Calculated properties

compound, space group, functional, remark, magnetic moment [μB per atom]
Zr2Ir5AlB2, P4/mbm, DFT-PBE, -, 0.00
CsTbSe2, P63/mmc, DFT-PBE, 4f moments left out, 0.00
lithium azide (LiN3), #12, hybrid DFT (HSE06), -, 0.00
Be2InF7, #5, DFT-PBE, -, 0.00
SiOS, #148, DFT (r2SCAN), -, 0.00
CsMnO2, #122, r²SCAN+U, -, 1.00
LiCuS, P-43m, hybrid DFT (HSE06), -, 0.00
CsBiSe2, #166, DFT (r2SCAN), -, 0.00
Mn2TaMoO6, R3, hybrid DFT (HSE06), -, 0.70
Ba2MnTiO6, #225, r²SCAN+U, -, 0.00
KAu3Se2, #164, r²SCAN+rVV10, -, 0.00
CaPbS2, #129, DFT (r2SCAN), -, 0.00
AlTiBO5, #4, DFT (r2SCAN), -, 0.00
NaPb2PdF11, #12, DFT (r2SCAN), -, 0.00
Cs2MnCrS4, #5, DFT (r2SCAN), -, 0.88
Cs3FeO4, #62, r²SCAN+U, the magnetic order is undecided, 0.00
NaScS2, #166, r²SCANh, -, 0.00
Lu2PtS4, #65, DFT (r2SCAN), -, 0.00
Bi2Cd2Zr3S11, #164, r²SCAN+rVV10, -, 0.00
Sr7Mn3F20, #166, r²SCAN+U, -, 0.00
Li2BeSiO4, #7, DFT (r2SCAN), -, 0.00
CaMg2MnH8, #164, DFT (r2SCAN), the magnetic order is undecided, 0.00
Ba2Cu3O4Br2, #139, DFT-PBE, -, 0.07
PrMn2Sb3O12, #3, DFT (r2SCAN), 4f moments left out, 0.00